hydrogenated amorphous silicon carbide (SiC:H) with 42% H (modelled as Si40C44H60), one Xe atom, at one cell's bottleneck, centred 1.59 Å from the nearest atom of the undisturbed glass, closest contact Xe to H 2.15 Å, at the transition state / r²SCAN+rVV10 (remark: the glass is a bond-switching model) / harmonic wavenumber of the guest with the glass held still (highest mode) 170 cm-1 / harmonic wavenumber of the guest with the glass held still (2nd highest mode) 100 cm-1
low-density amorphous SiO₂ network, one Cl2 molecule, transition state with closest guest–host pair Cl···O at 2.96 Å, in one cell's bottleneck, bounded by a ring of 9 Si plus 9 O and centred 2.82 Å from the nearest atom of the glass without the guest / r²SCAN+rVV10 (remark: the glass is a bond-switching model) / harmonic wavenumber of the guest with the glass held still (highest mode) 550 cm-1 / harmonic wavenumber of the guest with the glass held still (2nd highest mode) 150 cm-1 / harmonic wavenumber of the guest with the glass held still (3rd highest mode) 130 cm-1 / harmonic wavenumber of the guest with the glass held still (4th highest mode) 110 cm-1 / harmonic wavenumber of the guest with the glass held still (5th highest mode) 80 cm-1
Si₃₂C₁₆O₄₈H₃₂ model of organosilicate glass (SiCOH) in which one bridge in four is CH₂, one HCl molecule, saddle point at a single cell's diffusion bottleneck, whose center is 1.45 Å from the closest atom of the guest-free glass, closest contact d(H–O) = 1.93 Å / r²SCAN+rVV10 (remark: the glass is a bond-switching model; what the saddle joins is unconfirmed; a lower path may be missing; the top is approximate, as no saddle converged) / harmonic wavenumber of the guest with the glass held still (highest mode) 2720 cm-1 / harmonic wavenumber of the guest with the glass held still (2nd highest mode) 550 cm-1 / harmonic wavenumber of the guest with the glass held still (3rd highest mode) 280 cm-1 / harmonic wavenumber of the guest with the glass held still (4th highest mode) 200 cm-1 / harmonic wavenumber of the guest with the glass held still (5th highest mode) 170 cm-1
amorphous silicon nitride with excess silicon and 13 at.% incorporated H (SiN:H, simulated as Si₅₂N₅₆H₁₆), one H2O molecule, static structure, most stable location in one simulation box, center-to-nearest-atom distance in undisturbed glass: 1.98 Å, shortest H···H contact: 1.79 Å / r²SCAN+rVV10 (remark: the glass is a bond-switching model; for the intact gas, which may also react with the glass) / harmonic wavenumber of the guest with the glass held still (highest mode) 3740 cm-1 / harmonic wavenumber of the guest with the glass held still (2nd highest mode) 3280 cm-1 / harmonic wavenumber of the guest with the glass held still (3rd highest mode) 1590 cm-1 / harmonic wavenumber of the guest with the glass held still (4th highest mode) 840 cm-1 / harmonic wavenumber of the guest with the glass held still (5th highest mode) 550 cm-1 / harmonic wavenumber of the guest with the glass held still (6th highest mode) 450 cm-1